Computed values

DFT-PBEsol run on Hf₂Ge (I4/mcm) finished: DOS within ~0.4 eV of E_F = 0.476 states/eV per atom
r²SCAN+rVV10 run on ordered RuCl₂.₅I₀.₅ (Amm2), neutral vacancy on the chlorine sublattice (VCl) (site 3 of 3), supercell size: 32 atoms, reference: pure elements finished: formation enthalpy = 2.66 eV
HSE12 run on AgAlSe2 (R-3m), (10-10) surface, 6.4 Å film finished: ionisation energy = 5.37 eV
hybrid DFT (HSE06) run on Ba₂AgZn₇ (P-4m2), cadmium-on-zinc substitution (CdZn) (site 3 of 5), 1 in every 28 substituted finished: substitutional energy = -0.10 eV
DFT (r2SCAN) run on GaAl₂B₂N₅ (Imm2) finished: electron band mass = 0.42 m₀
hybrid DFT (HSE06) run on Ca₄PdN₂ (Cmcm), arsenic-on-nitrogen substitution (AsN), As doping level: 12.5% finished: calculated widest gap in the density of states around E_F = 0.497 eV, calculated energy gap between occupied and unoccupied states = 0.497 eV
DFT (LDA) run on SnZnO₂ (P-1), neutral tin interstitial (Snᵢ), supercell size: 32 atoms finished: calculated energy gap between occupied and unoccupied states = 0.097 eV
HISS run on NbIr (Pmma), Ti substituting for Nb (site 2 of 2), 1 in 12 (remark: doubtful: the cells may differ in a second way, such as a distortion that only some of them made, so their differences needn't come from the stated change) finished: DOS within ~0.4 eV of E_F = 0.297 states/eV per atom
DFT (r2SCAN) run on Ba2GeNAs (P21/m) finished: formation energy per atom = -0.89 eV per atom
DFT (r2SCAN) run on ordered NbW₀.₅Mo₀.₅ (P4/mmm) finished: unit-cell parameter a = 3.221 Å, unit-cell edge length c = 6.449 Å, ρ_calc = 11.55 g cm⁻³, average nearest-neighbor distance ⟨d_NN⟩ = 2.789 Å, shortest nearest-neighbor distance = 2.787 Å
DFT-PBEsol run on Fr2LiAlF6 (P-3m1), neutral F interstitial, 30-atom cell finished: total magnetic moment per cell = 1 μ_B, maximum local spin moment = 0.521 μ_B
PET-OMat-S (machine-learned potential) run on HfNiAl₅ (P4/mmm) finished: V/N = 16.2 Å³/atom
HSE12 run on SrCa₅Zn₆(100) surface (Cmmm), t_film = 7.8 Å finished: calculated energy band gap = 0.00 eV
DFT (r2SCAN) run on Y3PdAl5 (P-62m), (10-10) surface, 18.1 Å film finished: DOS within ~0.2 eV of E_F = 0.524 states/eV per atom
DFT (r2SCAN) run on In7N3P3As (Cm), C substituting for P (site 1 of 3), 1 in 6 finished: unit-cell parameter a = 12.92 Å, b = 3.802 Å, unit-cell edge length c = 11.73 Å, ⟨d⟩ from the doped site to its 4 NNs = 2.219 Å, volume change per atom = -3.194 %
PET-MAD-S 1.6 (machine-learned potential) run on Rh₂Al₂Ge (P-3m1) finished: V/N = 15.3 Å³/atom
DFT-PBEsol run on Ag₈Al (I4/mmm) finished: formation energy per atom = -0.05 eV per atom
hybrid DFT (HSE06) run on Fe₇Co₂ (P-3m1) (remark: doubtful: it includes the strain energy of another functional's geometry) finished: formation energy per atom = -0.11 eV per atom
vdW-DF3-opt1 run on Au2SnBi (Pmmn), (100) surface, 6.6 Å film finished: DOS within ~0.2 eV of E_F = 0.507 states/eV per atom
SOGGA11 run on MoWRu₄Ni₄ (Amm2) finished: formation energy per atom = 0.13 eV per atom
MS2 run on YCu₄AlGa (I-4m2) finished: DOS within ~0.4 eV of E_F = 0.341 states/eV per atom
PET-OMat-S (machine-learned potential) run on Lu₃NiGa₂InGe₂ (Amm2) finished: V/N = 19.4 Å³/atom
PET-OMAD-S+D3(BJ) (machine-learned potential) run on ScSb₅Se₆Te₃ (Cm) finished: shear modulus (VRH average) = 22.53 GPa, polycrystalline Young's modulus (Hill) = 58.34 GPa, Poisson's ratio (Voigt–Reuss–Hill average) = 0.294
DFT (r2SCAN) run on ScVB₄(11-20) surface (P6/mmm), t_film = 9.1 Å finished: surface energy = 3.35 J m-2